DFT results

## Li₂Fe₃TeO₈ [P6₃mc, no. 186], at a pressure of 3 GPa
GGA-PBE results
net magnetization: 0.8 Bohr magnetons per atom

## PaN [P6₃/mmc, no. 194]
GGA-PBEsol results
ΔH_f: -1.3 eV/atom

## MnPtGe [P6₃/mmc, no. 194], ferromagnetic order
r²SCAN results
electronic DOS in a window of about ±0.4 eV centered on the Fermi energy: 0.439 states/eV per atom
DOS spin polarization near E_F: -17.73 %
max. atomic spin moment m_s: 3.901 Bohr magnetons

## anatase TiO₂
r²SCAN results
remark: doubtful: it includes the strain energy of another functional's geometry
ΔH_f: -3.3 eV/atom
measured: formation enthalpy = -939.7 kJ/mol (anatase, 298 K)

## Sn₃V₃P₈ [P-6, no. 174], at a pressure of 1 GPa
GGA-PBEsol results
net magnetization: 0.1 Bohr magnetons per atom

## rock-salt ScN [Fm-3m, no. 225], (001) plane strained biaxially by -2%
GGA-PBE results
lowest zone-center optical phonon frequency (negative if imaginary): 226.2 1/cm

## Si3Ge5 [P-43m], -0.5% biaxial strain in the (001) plane
GGA-PBE results
lowest zone-center optical phonon frequency (negative if imaginary): 85.19 1/cm

## Pb₅C₃Ge₂ [R3m, no. 160]
PET-OMAD-S (machine-learned potential) results
elastic modulus C44: 12.77 GPa

## gamma-InSe, uniaxial [0001] strain of -1%
PBE+D3(BJ) results
length of lattice vector a: 4.045 Å
unit-cell edge length c: 24.67 Å
crystal density: 5.524 g/cm³
average distance from each atom to its closest neighbor: 2.662 Å
shortest Se nearest-neighbour distance: 2.661 Å
longest center-to-vertex distance in the Se coordination polyhedron: 2.662 Å
measured: unstrained InSe (rhombohedral, R3m): density = 5.53 g/cm³; unstrained InSe (γ-3R, R3m): a = 4, c = 24.946 Å (single crystal)

## InAlO3 [R32]
PBE+D3(BJ) results
m_e*: 0.27 m_0

## SnO₂ [C222₁, no. 20]
HSE results
calculated E_g: 3.9 eV
measured: SnO2 (P42/mnm): band gap = 3.5 eV (approximate)

## Cd3P2 [Pn-3m]
optB86b-vdW results
calculated E_g: 0.0 eV
measured: Cd3P2 (P42/nmc): band gap = 0.5 eV